Relaxed structures from a DFT study of a free-standing (101) film of 8 cation layers cut from polar orthorhombic (Pca21) HfO2; polar axis c, with 3 NH3 taken up on each face per 36 Å² cell

They can include metastable forms, forms that only their symmetry keeps from distorting, and reference structures, such as a clean host or a free molecule. Many lattices were held, and may come from another functional. Learned potentials proposed many of the starting structures, and made any amorphous part.

A film (18 H, 16 Hf, 6 N and 32 O atoms), relaxed in r2SCAN+rVV10:
72
Lattice="5.0147 0 0 0 7.2581 0 0 0 33.2" pbc="T T F"
H 5 0.08 6.997
H 0.887 3.424 7.2
H 2.658 0.483 7.259
H 2.229 4.372 7.299
H 0.612 5.93 7.631
N 1.554 3.843 7.84
N 0.107 6.798 7.847
H 2.15 1.95 7.889
N 2.527 1.012 8.114
H 4.22 6.48 8.211
H 3.441 1.225 8.521
H 3.926 3.492 8.912
O 4.468 2.94 9.487
O 2.579 5.723 9.61
Hf 1.316 0.093 9.913
Hf 1.31 4.007 9.996
O 0.139 5.62 10.031
O 1.945 2.031 10.422
O 4.477 0.563 10.81
Hf 3.762 5.792 11.439
Hf 3.73 2.268 11.56
O 2.529 4.142 11.746
O 0.011 3.877 11.814
O 2.03 6.971 11.808
O 2.519 1.974 13.231
O 4.508 6.354 13.253
O 0 1.807 13.367
Hf 1.255 3.665 13.484
Hf 1.274 0.169 13.641
O 1.97 5.471 14.115
O 4.46 3.971 14.553
Hf 3.778 2.03 15.072
Hf 3.788 5.773 15.183
O 2.535 0.344 15.336
O 1.951 3.075 15.415
O 0.022 0.22 15.465
O 4.473 2.589 16.892
O 2.546 5.43 16.857
O 0.036 5.307 16.968
Hf 1.285 7.136 17.117
Hf 1.288 3.634 17.255
O 1.974 1.682 17.732
O 4.491 0.185 18.196
Hf 3.799 5.482 18.681
Hf 3.785 1.999 18.803
O 2.534 3.828 18.966
O 1.982 6.541 19.044
O 0.027 3.692 19.087
O 2.495 1.665 20.421
O 4.478 6.042 20.526
O 4.999 1.516 20.611
Hf 1.246 3.324 20.812
Hf 1.255 7.116 20.837
O 1.906 5.147 21.396
O 4.482 3.665 21.869
Hf 3.667 1.726 22.257
O 2.571 0.026 22.395
Hf 3.646 5.464 22.359
O 2.016 2.751 22.683
O 0.01 7.129 22.779
H 0.56 7.159 23.588
H 0.636 2.475 23.841
N 4.695 2.317 24.228
H 4.353 3.246 24.507
N 3.593 5.14 24.469
H 2.024 1.07 24.863
H 2.873 4.587 24.923
H 2.323 6.723 24.903
H 4.765 1.683 25.016
N 1.647 0.184 25.189
H 4.181 5.562 25.179
H 1.638 0.212 26.203
